Relaxed structures from a DFT study of an As vacancy near the interface of HfO2 on In-terminated InAs(001)

They can include metastable forms and reference structures, such as a clean host or a free molecule. Learned potentials proposed many of the starting structures, and made any amorphous part.

A periodic cell (As79H4Hf84In96O190, charge -1), relaxed in HSE06:
453
Lattice="12.2171 12.2171 0 -12.2171 12.2171 0 -0.5656 0.4822 28.2393" pbc="T T T"
In 5.76 9.652 0.001
O -11.293 12.958 0.046
O 0.937 12.939 0.056
In -6.311 15.499 0.242
In -0.128 2.748 0.283
In -0.151 14.98 0.264
In 5.914 15.494 0.253
In -3.602 6.905 0.413
In -3.612 19.113 0.434
In -2.895 11.884 0.464
In 9.298 11.893 0.469
In 2.745 6.563 0.801
In -9.384 12.292 0.822
In 2.886 12.32 0.786
In 2.723 18.768 0.788
As -1.555 7.977 1.629
As -4.855 4.945 1.728
As 1.211 16.853 1.749
As -4.838 17.117 1.75
As -1.585 20.203 1.669
As 1.223 4.644 1.755
As -4.851 10.798 1.794
As 7.366 10.804 1.825
As 4.545 8.036 1.897
As -7.73 8.07 1.874
As -1.798 13.801 1.864
As 10.372 13.844 1.861
As -7.663 13.893 1.944
As 4.59 13.882 1.976
As 1.406 10.664 2.129
As 1.212 22.938 2.127
In -0.291 6.263 3.234
In -0.329 18.449 3.23
In 2.883 3.222 3.289
In -3.347 3.336 3.263
In -3.187 9.297 3.271
In 9.013 9.314 3.343
In -3.344 15.471 3.263
In 2.906 15.454 3.273
In 5.894 6.335 3.41
In -6.339 6.389 3.367
In -6.251 12.326 3.448
In -0.164 12.332 3.396
In 5.985 12.318 3.527
In 11.852 12.347 3.52
In 2.854 21.508 3.539
In 3.064 9.307 3.664
As 1.32 1.701 4.839
As -1.767 4.767 4.829
As 1.419 13.884 4.836
As -1.734 16.87 4.811
As 4.303 17.079 4.825
As 4.348 4.758 4.866
As 1.327 7.697 4.854
As -4.731 7.841 4.865
As 7.506 7.79 4.901
As -1.745 10.835 4.886
As -4.756 13.921 4.899
As 7.444 14.027 4.883
As 1.212 19.935 4.863
As -7.813 10.856 4.983
As 10.198 10.945 5.096
As 4.699 10.747 5.229
In -0.217 3.224 6.347
In -0.142 15.387 6.346
In 5.837 15.541 6.319
In -3.22 18.404 6.345
In -0.312 21.542 6.344
In 2.82 6.227 6.436
In -3.265 6.281 6.396
In -6.26 9.322 6.442
In -0.161 9.293 6.356
In -9.407 12.398 6.41
In -3.237 12.369 6.417
In 2.957 12.369 6.389
In -6.334 15.44 6.386
In 2.764 18.5 6.426
In 8.546 12.496 6.769
In 6.39 9.222 6.886
As -1.726 1.708 7.899
As 4.406 7.739 7.916
As -1.703 7.791 7.904
As 1.409 10.801 7.872
As -7.884 13.93 7.924
As -1.67 13.88 7.898
As 4.376 14.002 7.89
As -4.821 16.972 7.908
As 7.4 17.001 7.906
As -1.746 19.944 7.885
As 4.369 20.007 7.903
As 1.299 23.018 7.87
As 1.266 4.739 7.962
As -4.736 10.836 7.981
As 1.274 16.959 7.954
In 6.312 12.482 8.904
In 8.563 9.134 9.088
In -3.23 15.447 9.339
In -3.184 3.311 9.387
In 2.988 9.337 9.446
In -0.148 12.295 9.375
In -6.357 12.367 9.401
In 2.85 21.529 9.426
In -0.299 24.48 9.38
In 2.774 3.191 9.47
In 5.816 6.203 9.502
In -0.176 6.351 9.5
In -3.2 9.266 9.492
In 2.846 15.47 9.462
In -0.24 18.514 9.489
In 5.881 18.511 9.457
As 4.681 10.924 10.71
As -1.832 22.787 10.724
As -4.764 13.913 10.812
As 7.472 13.967 10.779
As -11.007 13.823 10.899
As 1.319 13.865 10.9
As 4.252 4.747 11.036
As -1.765 4.855 10.988
As -4.796 7.779 11.03
As 1.397 7.874 11.024
As -1.548 10.706 10.975
As -7.815 10.801 10.959
As -1.805 16.984 10.965
As 4.298 17.069 11.011
As -4.838 19.908 11.024
As 1.307 20.053 11.012
In 8.951 12.247 12.1
In -3.246 12.265 12.182
In 2.981 12.311 12.238
In -6.245 15.474 12.328
In 5.982 15.519 12.293
In -0.295 3.189 12.38
In -9.433 12.321 12.37
In -0.261 15.397 12.366
In 5.939 9.349 12.486
In -3.286 6.298 12.62
In 2.796 6.338 12.637
In -6.271 9.337 12.579
In -3.3 18.466 12.601
In 2.774 18.58 12.631
In -0.171 21.572 12.609
In 0.017 9.351 12.74
As -7.758 13.853 13.669
As -1.961 13.9 13.732
As 4.503 13.891 13.657
As 10.219 13.871 13.698
As -4.512 10.81 13.915
As 7.688 10.816 13.861
As 1.242 4.597 14.007
As 1.239 16.83 14.004
As 4.316 7.966 14.147
As 1.593 11.059 14.148
As -4.887 16.875 14.122
As 7.35 16.898 14.112
As -1.618 7.68 14.17
As -7.918 7.949 14.176
As -10.785 10.989 14.17
As -1.675 19.885 14.154
In -6.239 12.349 15.124
In 6.001 12.357 15.11
In -9.135 15.385 15.222
In 3.077 15.385 15.206
In -0.397 0.414 15.285
In -0.329 12.637 15.267
In -0.688 5.548 15.505
In -3.67 14.941 15.486
In 8.546 14.933 15.473
In -0.697 17.779 15.507
In -6.624 18.307 15.472
In 5.596 18.29 15.477
In -2.8 9.5 15.649
In -2.866 21.741 15.6
In -9.001 9.707 15.933
In 3.248 9.723 15.927
O -1.099 10.807 16.013
O -1.173 23.02 16.039
O -2.115 4.125 16.1
O 3.921 4.904 16.053
O -2.116 16.354 16.11
O 3.922 17.109 16.056
O -7.096 10.815 16.224
O 5.158 10.826 16.224
O -5.542 13.893 16.439
O 6.685 13.905 16.434
O -9.519 13.944 16.596
O 2.701 13.95 16.587
O -0.16 1.961 16.786
O -0.149 14.183 16.788
H -3.941 9.34 16.928
H 8.254 9.319 16.912
O -2.812 13.947 17.187
O 9.407 13.937 17.186
O 1.587 9.286 17.298
O 1.574 21.495 17.304
O 5.63 6.332 17.628
O -1.287 8.357 17.594
O 5.632 18.544 17.629
O -1.283 20.554 17.604
O -0.429 5.378 17.681
O -3.769 6.545 17.651
Hf -0.26 10.118 17.727
O -0.425 17.591 17.685
O -3.775 18.754 17.662
Hf -0.288 22.318 17.725
Hf -1.506 3.226 17.814
O -8.093 9.054 17.806
O 4.135 9.063 17.8
Hf -1.499 15.444 17.815
Hf -10.771 13.901 18.024
Hf 1.458 13.915 18.025
Hf 3.874 5.299 18.061
Hf 3.874 17.513 18.062
Hf -6.549 10.366 18.179
Hf 5.684 10.371 18.177
O -11.425 11.942 18.307
O 0.803 11.949 18.308
Hf -6.372 14.035 18.272
Hf 5.851 14.037 18.268
O -7.513 15.585 18.308
O 4.708 15.585 18.311
O 2.287 3.935 18.547
Hf -1.966 6.731 18.498
O -4.685 11.4 18.52
O 7.54 11.4 18.522
O -7.306 12.293 18.497
O 4.919 12.295 18.496
O 2.288 16.144 18.549
Hf -1.972 18.937 18.509
O -2.097 10.908 18.59
O 10.122 10.898 18.615
O 2.301 6.552 18.682
O 2.3 18.763 18.686
Hf -3.14 12.721 18.79
Hf 9.083 12.718 18.797
Hf -5.126 6.815 18.981
O -5.302 8.891 18.974
O 6.919 8.89 18.982
Hf -5.132 19.03 18.988
O -2.469 4.588 19.133
Hf 2.585 8.69 19.073
O -2.465 16.8 19.14
Hf 2.576 20.904 19.079
O 0.113 3.094 19.191
O 0.115 15.31 19.196
O -4.659 14.251 19.263
O 7.562 14.251 19.264
Hf 0.778 5.166 19.43
Hf 0.777 17.382 19.433
O -2.182 2.125 19.639
O -2.181 14.337 19.639
O 0.476 9.618 19.669
Hf -3.575 9.97 19.708
Hf 8.641 9.967 19.723
O -9.604 13.535 19.669
O 2.618 13.533 19.671
O 0.466 21.829 19.67
O -9.315 10.599 19.759
O 2.909 10.6 19.759
O -3.197 7.789 19.856
O -3.196 20.003 19.867
O 4.361 5.138 20.037
O -0.46 6.859 19.974
O 4.359 17.354 20.038
O -0.461 19.068 19.985
O -4.97 5.091 20.076
O -4.969 17.303 20.081
O -7.887 7.934 20.194
O 4.335 7.934 20.19
O -6.879 10.465 20.242
O 5.347 10.466 20.241
Hf -8.73 15.448 20.218
Hf 3.491 15.447 20.222
Hf -3.745 15.724 20.315
Hf 8.471 15.729 20.313
Hf -11.005 11.491 20.399
Hf 1.223 11.497 20.401
O -7.16 14.116 20.422
O 5.062 14.117 20.423
Hf -7.983 12.138 20.46
Hf 4.243 12.138 20.459
O -0.476 12.528 20.593
O 11.736 12.531 20.594
O -3.202 11.85 20.721
O 9.008 11.852 20.733
O 2.144 4.91 20.979
O 2.144 17.124 20.982
Hf -0.684 2.385 21.104
O 1.836 7.861 21.099
Hf -0.683 14.598 21.105
O 1.832 20.078 21.102
O -1.996 9.541 21.228
O -2.001 21.756 21.24
Hf -0.059 8.423 21.261
Hf -0.064 20.638 21.265
O -0.291 4.543 21.392
Hf 3.462 6.521 21.409
O -0.289 16.753 21.397
Hf 3.459 18.737 21.41
O -5.34 7.321 21.473
Hf -6.607 8.918 21.505
Hf 5.613 8.917 21.504
O -5.341 19.534 21.476
O -4.548 9.779 21.691
O 7.669 9.774 21.7
O 1.212 2.528 21.843
O -9.583 12.185 21.815
O 2.643 12.184 21.817
O 1.215 14.741 21.846
O -6.423 12.354 21.914
O 5.801 12.355 21.913
O -2.496 3.256 21.978
O -3.339 5.873 22.047
Hf -3.345 7.972 22.009
O -5.25 15.515 22.026
O -2.495 15.467 21.98
O 6.968 15.521 22.024
Hf -3.347 20.182 22.017
Hf -1.649 11.515 22.083
Hf 10.565 11.517 22.088
O -3.339 18.084 22.052
O 0.391 10.445 22.169
O 0.386 22.662 22.169
Hf -5.314 5.32 22.329
O -8.493 15.126 22.263
O 3.728 15.128 22.265
Hf -5.314 17.531 22.331
O -7.219 17.838 22.512
O 4.997 17.844 22.509
Hf -6.712 14.186 22.598
Hf 5.51 14.188 22.596
O -1.065 1.182 22.703
O -1.359 7.465 22.652
O -1.058 13.393 22.705
O -1.362 19.676 22.658
Hf -1.661 5.104 22.811
O -7.995 8.067 22.785
O 4.226 8.063 22.784
Hf -1.66 17.315 22.813
Hf 1.412 4.474 22.872
Hf 1.416 16.686 22.875
O -6.635 10.108 23.244
O 5.579 10.11 23.24
Hf -5.076 11.418 23.178
Hf 7.141 11.417 23.18
Hf -9.899 13.679 23.226
Hf 2.322 13.677 23.227
O 2.724 5.897 23.297
O 2.725 18.111 23.3
O -3.191 12.253 23.406
O 9.024 12.254 23.415
O 0.078 5.63 23.83
O 0.08 17.843 23.831
O -3.614 8.08 23.97
Hf -2.383 14.157 23.999
Hf 9.826 14.166 23.994
O -3.615 20.287 23.98
O -1.15 3.524 24.136
O -1.378 10.628 24.059
O -8.134 13.28 24.092
O -5.518 13.291 24.093
O 4.089 13.279 24.089
O 6.701 13.292 24.091
O -1.143 15.734 24.135
O -1.382 22.849 24.057
O 1.876 3.177 24.313
O -5.354 5.36 24.34
O -11.216 12.646 24.342
O 1.01 12.644 24.348
O 1.884 15.39 24.318
O -5.344 17.567 24.343
Hf 4.512 6.165 24.418
Hf 0.719 10.599 24.388
Hf 4.517 18.385 24.419
Hf 0.71 22.818 24.389
Hf -7.964 9.267 24.568
Hf 4.261 9.262 24.569
O -2.39 5.757 24.679
O 0.381 8.595 24.717
O -9.484 10.593 24.712
O 2.743 10.59 24.712
O -2.388 17.963 24.685
O 0.375 20.813 24.717
Hf -1.629 7.841 24.804
Hf -1.631 20.052 24.808
O -3.832 15.238 24.907
O 8.375 15.25 24.897
O -4.469 10.548 24.979
O 7.748 10.541 24.979
O -6.467 7.832 25.069
O 5.756 7.824 25.068
O 3.181 7.659 25.269
O 3.178 19.879 25.268
O -8.093 16.774 25.4
O 4.126 16.782 25.41
O -1.574 13.158 25.532
O 10.634 13.168 25.529
Hf -0.644 4.821 25.722
Hf -4.741 8.586 25.726
Hf 7.478 8.581 25.735
Hf -2.604 11.201 25.677
Hf 9.605 11.208 25.673
Hf -0.637 17.03 25.719
Hf -3.962 4.882 25.891
Hf -3.962 17.094 25.891
O -2.533 9.134 26.044
Hf -8.326 12.268 26.012
Hf 3.907 12.257 26.003
Hf -5.21 14.037 25.966
Hf 7.005 14.047 25.963
O -2.526 21.352 26.047
Hf 1.342 7.382 26.125
O -7.208 10.44 26.081
O 5.029 10.434 26.073
Hf 1.339 19.598 26.121
O 1.365 5.352 26.193
O -0.688 6.831 26.248
O 1.369 17.564 26.192
O -0.688 19.039 26.248
Hf 2.541 3.685 26.282
O 0.246 11.116 26.34
Hf -11.866 13.233 26.294
Hf 0.361 13.224 26.306
Hf 2.548 15.899 26.286
O 0.225 23.343 26.337
O -9.797 13.69 26.44
O 2.431 13.676 26.455
O 0.252 3.135 26.587
O -4.131 6.766 26.624
O 0.26 15.343 26.588
O -4.129 18.974 26.639
O -3.985 12.708 26.668
O 8.224 12.716 26.665
O -6.931 13.457 26.689
O 5.286 13.465 26.683
O -2.198 4.361 26.96
O -5.314 15.853 26.979
O 6.904 15.86 26.983
O -2.186 16.567 26.968
H 2.881 6.724 27.45
H 2.869 18.939 27.442
O -5.3 8.915 27.663
O 6.917 8.904 27.671
O -2.101 11.174 27.689
O 10.085 11.179 27.684
O 1.002 8.459 27.773
O 0.982 20.679 27.766
O -8.748 11.522 27.879
O 3.509 11.513 27.869
O 3.41 16.249 27.979
O -8.81 16.271 27.968
In -7.047 10.128 28.227
In -0.357 10.055 28.236
In -0.405 22.258 28.219

A periodic cell (As79H4Hf84In96O190, charge -2, net moment 1 μB), relaxed in HSE06:
453
Lattice="12.2171 12.2171 0 -12.2171 12.2171 0 -0.5656 0.4822 28.2393" pbc="T T T"
In 5.754 9.65 0.005
O 0.932 12.949 0.051
O -11.268 12.951 0.052
In -6.312 15.49 0.245
In -0.075 2.722 0.321
In -0.144 14.978 0.268
In 5.907 15.498 0.254
In -3.609 6.902 0.413
In -3.616 19.108 0.437
In -2.901 11.888 0.464
In 9.295 11.894 0.468
In 2.746 6.558 0.795
In -9.376 12.272 0.848
In 2.877 12.316 0.79
In 2.721 18.767 0.788
As -1.56 7.968 1.625
As -4.855 4.94 1.728
As -4.846 17.113 1.746
As -1.587 20.201 1.663
As 1.235 4.641 1.768
As -4.852 10.797 1.796
As 7.362 10.806 1.82
As 1.208 16.856 1.751
As 4.537 8.034 1.892
As -7.731 8.066 1.878
As -1.808 13.811 1.861
As 10.378 13.839 1.861
As -7.66 13.886 1.953
As 4.58 13.887 1.965
As 1.372 10.666 2.108
As 1.208 22.926 2.135
In -0.301 6.255 3.237
In -0.331 18.453 3.235
In 2.891 3.216 3.306
In -3.188 9.292 3.27
In 9.002 9.301 3.342
In -3.347 15.483 3.27
In 2.902 15.456 3.276
In 8.863 15.54 3.266
In 5.896 6.339 3.411
In -6.34 6.381 3.371
In -0.179 12.338 3.394
In -6.245 12.324 3.459
In 5.971 12.321 3.515
In 11.848 12.337 3.531
In 2.853 21.5 3.549
In 3.022 9.306 3.632
As 1.321 1.693 4.843
As -1.768 4.752 4.828
As 1.317 7.685 4.849
As 1.401 13.895 4.831
As -1.748 16.893 4.821
As 4.311 17.066 4.832
As 4.349 4.763 4.871
As -4.729 7.834 4.867
As 7.482 7.804 4.898
As -1.751 10.833 4.885
As -4.754 13.925 4.903
As 7.452 14.001 4.881
As 1.215 19.928 4.873
As -7.81 10.852 4.987
As 10.204 10.922 5.093
As 4.632 10.756 5.164
In -0.149 15.405 6.344
In 5.843 15.512 6.321
In -0.222 3.209 6.356
In 2.818 6.229 6.447
In -3.264 6.268 6.397
In -6.259 9.316 6.447
In -0.162 9.29 6.354
In -9.407 12.391 6.419
In -3.236 12.372 6.421
In 2.943 12.377 6.374
In -6.33 15.449 6.392
In -3.228 18.447 6.356
In 2.769 18.488 6.431
In -0.319 21.521 6.367
In 6.361 9.333 6.846
In 8.543 12.447 6.775
As -1.703 7.784 7.901
As 4.417 7.752 7.88
As 1.409 10.799 7.865
As -7.881 13.932 7.924
As -1.668 13.886 7.897
As 10.493 13.898 7.894
As 4.396 13.963 7.895
As -4.818 16.986 7.906
As 7.405 16.983 7.902
As -1.787 19.985 7.925
As 4.373 20.001 7.907
As 1.302 23.012 7.877
As 1.263 4.73 7.96
As -4.735 10.835 7.982
As 1.275 16.957 7.961
In 6.342 12.412 8.897
In 8.548 9.32 9.098
In -3.226 15.462 9.335
In -3.181 3.284 9.382
In 2.995 9.321 9.428
In -0.143 12.295 9.367
In -6.355 12.37 9.404
In 2.859 15.452 9.445
In 2.847 21.52 9.434
In -0.287 24.479 9.402
In 2.785 3.201 9.476
In 5.829 6.242 9.493
In -0.176 6.342 9.499
In -3.198 9.261 9.491
In -0.247 18.539 9.481
In 5.886 18.495 9.453
As 4.68 10.903 10.713
As -4.758 13.923 10.806
As 7.476 13.938 10.773
As -1.774 22.782 10.773
As -10.986 13.83 10.906
As 1.325 13.861 10.896
As -1.767 4.842 10.982
As 4.269 4.766 11.024
As -4.794 7.771 11.026
As 1.397 7.87 11.017
As -1.545 10.705 10.968
As -7.811 10.8 10.959
As -1.796 16.992 10.962
As 4.307 17.05 11.003
As -4.802 19.936 10.997
As 1.308 20.054 11.025
In 8.977 12.242 12.099
In -3.235 12.275 12.169
In 2.986 12.305 12.229
In -6.229 15.497 12.324
In 5.995 15.503 12.28
In -0.289 3.186 12.38
In -9.413 12.33 12.382
In -0.253 15.403 12.357
In 5.956 9.328 12.477
In -3.283 6.289 12.615
In 2.802 6.339 12.631
In -6.272 9.327 12.577
In -3.293 18.49 12.59
In 2.784 18.572 12.619
In -0.127 21.615 12.647
In 0.02 9.347 12.733
As -7.735 13.869 13.665
As -1.956 13.906 13.727
As 4.506 13.885 13.652
As 10.231 13.869 13.706
As -4.509 10.816 13.894
As 7.693 10.815 13.855
As 1.246 4.601 14.006
As 1.241 16.832 14.004
As 4.32 7.965 14.147
As 1.595 11.057 14.143
As -4.87 16.885 14.126
As 7.348 16.891 14.108
As -1.652 19.887 14.15
As -1.618 7.68 14.166
As -7.92 7.949 14.178
As -10.731 11.011 14.215
In -6.223 12.355 15.119
In 6.007 12.353 15.103
In -9.132 15.383 15.217
In 3.077 15.382 15.195
In -0.376 0.415 15.287
In -0.327 12.636 15.259
In -0.685 5.549 15.504
In -3.671 14.94 15.484
In 8.553 14.933 15.468
In -0.705 17.781 15.502
In -6.623 18.301 15.468
In 5.597 18.29 15.47
In -2.81 9.516 15.62
In -2.86 21.741 15.58
In -8.985 9.733 15.939
In 3.251 9.719 15.921
O -1.103 10.808 16.011
O -1.166 23.024 16.039
O -2.114 4.13 16.104
O 3.921 4.901 16.056
O -2.118 16.35 16.113
O 3.927 17.103 16.054
O -7.053 10.816 16.228
O 5.16 10.825 16.223
O -5.539 13.892 16.446
O 6.686 13.901 16.433
O -9.512 13.951 16.602
O 2.703 13.951 16.585
O -0.156 1.969 16.792
O -0.149 14.182 16.786
H -3.923 9.342 16.923
H 8.276 9.325 16.91
O -2.809 13.942 17.188
O 9.407 13.94 17.188
O 1.587 9.286 17.297
O 1.572 21.492 17.312
O 5.629 6.332 17.629
O -1.279 8.353 17.601
O 5.63 18.545 17.628
O -1.28 20.557 17.615
O -0.427 5.378 17.683
O -3.769 6.546 17.651
Hf -0.263 10.115 17.722
O -0.426 17.589 17.688
O -3.773 18.753 17.662
Hf -0.286 22.319 17.723
Hf -1.504 3.228 17.814
O -8.092 9.068 17.808
O 4.135 9.063 17.801
Hf -1.499 15.443 17.813
Hf -10.767 13.908 18.026
Hf 1.459 13.915 18.02
Hf 3.875 5.299 18.061
Hf 3.875 17.511 18.057
Hf -6.54 10.37 18.18
Hf 5.684 10.371 18.173
O -11.423 11.947 18.312
O 0.804 11.949 18.307
Hf -6.372 14.035 18.273
Hf 5.851 14.035 18.263
O -7.511 15.588 18.313
O 4.709 15.583 18.311
Hf -1.966 6.73 18.498
O -4.681 11.402 18.526
O 7.54 11.402 18.523
O -7.307 12.293 18.5
O 4.918 12.294 18.495
O 2.288 16.144 18.546
Hf -1.97 18.937 18.508
O 2.287 3.934 18.55
O -2.094 10.908 18.592
O 10.122 10.903 18.617
O 2.302 6.551 18.683
O 2.302 18.763 18.686
Hf -3.136 12.722 18.791
Hf 9.083 12.72 18.796
Hf -5.128 6.816 18.979
O -5.297 8.892 18.972
O 6.921 8.89 18.977
Hf -5.131 19.03 18.985
O -2.469 4.589 19.136
Hf 2.584 8.691 19.07
O -2.466 16.799 19.14
Hf 2.574 20.907 19.076
O 0.112 3.097 19.197
O 0.115 15.309 19.196
O -4.659 14.25 19.266
O 7.559 14.251 19.263
Hf 0.777 5.167 19.432
Hf 0.778 17.382 19.429
O -2.184 2.125 19.641
O -2.181 14.338 19.641
O 0.476 9.618 19.667
Hf -3.571 9.97 19.709
Hf 8.642 9.968 19.72
O -9.604 13.538 19.674
O 2.618 13.531 19.669
O 0.463 21.835 19.674
O -9.316 10.599 19.766
O 2.909 10.599 19.76
O -3.195 7.789 19.858
O -3.197 20.002 19.867
O 4.359 5.14 20.04
O -0.459 6.857 19.977
O 4.358 17.353 20.035
O -0.46 19.068 19.986
O -4.972 5.091 20.074
O -4.971 17.305 20.082
O -7.884 7.933 20.191
O 4.333 7.935 20.191
O -6.877 10.466 20.245
O 5.347 10.465 20.24
Hf 3.491 15.447 20.219
Hf -8.729 15.45 20.22
Hf -3.746 15.725 20.314
Hf 8.469 15.73 20.311
Hf -11.006 11.495 20.399
Hf 1.222 11.498 20.396
O -7.161 14.116 20.426
O 5.06 14.115 20.423
Hf -7.984 12.137 20.462
Hf 4.242 12.137 20.457
O -0.476 12.529 20.593
O 11.734 12.533 20.599
O -3.2 11.85 20.724
O 9.006 11.852 20.735
O 2.142 4.909 20.982
O 2.143 17.124 20.98
Hf -0.688 2.387 21.107
O 1.834 7.862 21.1
Hf -0.683 14.601 21.104
O 1.831 20.081 21.1
O -1.996 9.541 21.229
O -2.003 21.757 21.241
Hf -0.06 8.424 21.26
Hf -0.065 20.639 21.264
O -0.293 4.544 21.398
Hf 3.459 6.521 21.409
O -0.29 16.753 21.397
Hf 3.457 18.738 21.404
O -5.34 7.322 21.471
Hf -6.608 8.917 21.505
Hf 5.61 8.918 21.505
O -5.344 19.535 21.478
O -4.548 9.779 21.691
O 7.666 9.774 21.7
O 1.206 2.527 21.85
O -9.584 12.187 21.819
O 2.642 12.184 21.815
O 1.215 14.741 21.843
O -6.422 12.354 21.914
O 5.799 12.353 21.912
O -2.5 3.259 21.978
O -3.342 5.873 22.048
Hf -3.346 7.972 22.009
O -5.253 15.516 22.027
O -2.497 15.469 21.98
O 6.964 15.521 22.022
Hf -3.349 20.184 22.016
Hf -1.648 11.517 22.083
Hf 10.562 11.518 22.089
O -3.341 18.086 22.053
O 0.39 10.446 22.168
O 0.384 22.664 22.172
Hf -5.318 5.321 22.326
O -8.495 15.127 22.266
O 3.727 15.129 22.264
Hf -5.317 17.532 22.33
O -7.223 17.838 22.513
O 4.994 17.846 22.5
Hf -6.714 14.186 22.598
Hf 5.507 14.187 22.594
O -1.074 1.184 22.706
O -1.361 7.465 22.652
O -1.059 13.396 22.704
O -1.364 19.678 22.658
Hf -1.665 5.104 22.814
O -7.998 8.068 22.784
O 4.224 8.063 22.785
Hf -1.661 17.317 22.812
Hf 1.407 4.476 22.875
Hf 1.416 16.688 22.872
O -6.636 10.109 23.245
O 5.575 10.11 23.241
Hf -5.076 11.417 23.176
Hf 7.138 11.416 23.18
Hf -9.901 13.68 23.229
Hf 2.32 13.677 23.225
O 2.72 5.899 23.298
O 2.725 18.113 23.296
O -3.192 12.255 23.407
O 9.021 12.252 23.421
O 0.072 5.628 23.837
O 0.079 17.845 23.83
O -3.618 8.083 23.969
Hf -2.387 14.16 23.995
Hf 9.821 14.165 24
O -3.617 20.289 23.98
O -1.159 3.524 24.142
O -1.38 10.631 24.057
O -8.133 13.279 24.09
O -5.518 13.291 24.09
O 4.086 13.279 24.087
O 6.697 13.291 24.089
O -1.147 15.737 24.135
O -1.386 22.847 24.059
O 1.871 3.178 24.315
O -5.372 5.367 24.335
O -11.223 12.646 24.34
O 1.008 12.643 24.345
O 1.88 15.39 24.314
O -5.348 17.569 24.342
Hf 4.509 6.167 24.418
Hf 0.715 10.598 24.387
Hf 4.521 18.384 24.413
Hf 0.708 22.818 24.388
Hf -7.967 9.267 24.568
Hf 4.258 9.262 24.572
O -2.398 5.762 24.675
O 0.377 8.595 24.716
O -9.486 10.595 24.713
O 2.74 10.59 24.712
O -2.39 17.967 24.683
O 0.374 20.813 24.715
Hf -1.634 7.84 24.803
Hf -1.634 20.055 24.807
O -3.836 15.24 24.903
O 8.364 15.252 24.89
O 7.743 10.54 24.981
O -4.471 10.551 24.979
O -6.47 7.835 25.068
O 5.752 7.824 25.07
O 3.176 7.659 25.268
O 3.177 19.878 25.266
O -8.1 16.778 25.402
O 4.121 16.781 25.401
O -1.576 13.161 25.529
O 10.634 13.166 25.531
Hf -0.662 4.817 25.732
Hf -4.745 8.589 25.727
Hf 7.475 8.58 25.738
Hf -2.607 11.204 25.674
Hf 9.601 11.209 25.672
Hf -0.64 17.033 25.718
Hf -3.969 4.882 25.894
Hf -3.964 17.094 25.891
O -2.534 9.137 26.042
Hf -8.328 12.268 26.014
Hf 3.9 12.256 26.004
Hf -5.213 14.039 25.962
Hf 6.998 14.048 25.961
O -2.53 21.353 26.048
Hf 1.336 7.376 26.123
O -7.211 10.439 26.082
O 5.023 10.432 26.076
Hf 1.338 19.599 26.12
O 1.354 5.345 26.201
O -0.696 6.83 26.249
O 1.366 17.566 26.19
O -0.69 19.042 26.247
Hf 2.536 3.685 26.282
O 0.238 11.119 26.336
Hf -11.863 13.228 26.296
Hf 0.358 13.227 26.302
Hf 2.545 15.901 26.282
O 0.225 23.341 26.338
O -9.799 13.691 26.424
O 2.427 13.679 26.45
O 0.237 3.129 26.597
O -4.14 6.769 26.621
O 0.258 15.346 26.583
O -4.131 18.974 26.638
O -3.988 12.713 26.665
O 8.222 12.72 26.661
O -6.933 13.458 26.689
O 5.282 13.461 26.681
O -2.225 4.372 26.949
O -5.317 15.854 26.975
O 6.894 15.86 26.979
O -2.19 16.569 26.963
H 2.875 6.717 27.441
H 2.868 18.942 27.44
O -5.304 8.917 27.663
O 6.914 8.901 27.672
O -2.111 11.176 27.684
O 10.084 11.183 27.683
O 0.996 8.454 27.767
O 0.983 20.68 27.764
O -8.749 11.522 27.88
O 3.498 11.514 27.868
O -8.812 16.258 27.969
O 3.406 16.261 27.972
In -0.37 10.049 28.227
In -7.049 10.126 28.231
In -0.413 22.251 28.223
